r2SCAN+rVV10 gives PtAl2Te4 in I4/m, No. 87 (temperature: 300) a lattice contribution to the thermal conductivity at 300 K, maximized over direction (Boltzmann equation, r2SCAN functional) of 7.11 W/m·K, a direction-averaged phonon thermal conductivity of the isotopically pure crystal at 300 K from the Boltzmann transport equation with r2SCAN of 7.12 W/m·K, a 4ph scattering rate Γ_4ph normalised by the total rate for heat-carrying modes at 300 K (BTE with r2SCAN force constants) of 5.2 %, a phonon mean free path at 50% cumulative lattice thermal conductivity at 300 K (BTE, r2SCAN) of 78.7 nm, a r2SCAN-BTE κl ∥ a at 300 K of 7.11 W/m·K and a r2SCAN lattice thermal conductivity κL in the b direction at 300 K from the phonon Boltzmann equation of 7.11 W/m·K.
r2SCAN meta-GGA gives SrCaOs6Pt2Sb24 in R-3 (temperature: 300) a lattice contribution to the thermal conductivity at 300 K, maximized over direction (Boltzmann equation, r2SCAN functional) of 0.85 W/m·K, a direction-averaged phonon thermal conductivity of the isotopically pure crystal at 300 K from the Boltzmann transport equation with r2SCAN of 0.78 W/m·K, a r2SCAN four-phonon scattering fraction for heat-carrying modes at 300 K of 30 %, a phonon mean free path at 50% cumulative lattice thermal conductivity at 300 K (BTE, r2SCAN) of 2.7 nm, a r2SCAN-BTE κl ∥ a at 300 K of 0.74 W/m·K and a r2SCAN lattice thermal conductivity κL in the b direction at 300 K from the phonon Boltzmann equation of 0.74 W/m·K.